Crystal & Symmetry & Theory & Result & experimental value \\
\hline
TlCu$_3$S$_2$ & P$\bar{4}$2m & HSE06 & ΔH$_f$ -0.3 eV/atom & TlCu3S2 (C2/m): formation enthalpy -145.8 kJ/mol (298 K, EMF) \\
Bi2CuFeO6 & R3 & r²SCAN+U & volume per atom 12 Å³/atom & - \\
potassium strontium vanadate & Pnma & DD-r²SCANH with spin-orbit coupling & calculated band gap 7.2 eV & - \\
Rb$_2$In$_2$H$_3$ & C2/m & r²SCAN & density 3.73 g/cm³; ΔE vs. competing phases 20 meV/atom; energy of cohesion 2.13 eV/atom & - \\
simple hexagonal tin & - & r²SCAN+rVV10 & net magnetic moment μ 0.0 μ_B/atom & - \\
CsRb$_2$BiF$_6$ & P2$_1$ & DD-r²SCANH with spin-orbit coupling & lowest direct band-to-band transition energy minus band gap in DD-r2SCANH 0.00 eV & - \\
U$_3$Ir$_2$Si$_4$ & P$\bar{6}$2m & r²SCAN & net magnetic moment μ 0.0 μ_B/atom & - \\
Li2EuPb & Fm-3m & r²SCAN & net magnetic moment μ 0.0 μ_B/atom & - \\
tetragonal lithium amide & - & r²SCAN & density 1.22 g/cm³; ΔE vs. competing phases -83 meV/atom; energy of cohesion 3.32 eV/atom & density 1.178 g/cm³ (tetragonal) \\
V5Pt3N & P63/mcm & r²SCAN & volume per atom 13 Å³/atom & - \\
OH$_2$BrCl$_3$ & Cm & r²SCAN & volume per atom 24 Å³/atom & - \\
LaY2C & R-3m & PBE & ΔH$_f$ -0.2 eV/atom & - \\
β-gallium oxide & - & HSE06 & calculated band gap 4.2 eV & band gap 4.8 eV \\
ReTeS & F$\bar{4}$3m & vdW-DF3-opt2 & ΔH$_f$ -0.4 eV/atom & - \\
NaMnS$_2$ & C2/m & r²SCAN & density 3.16 g/cm³; ΔE vs. competing phases -46 meV/atom; energy of cohesion 3.69 eV/atom & - \\
Sr$_3$SiO$_3$ & I$\bar{4}$2m & r²SCAN & ε$_∞$ (r2SCAN) 5.80 & - \\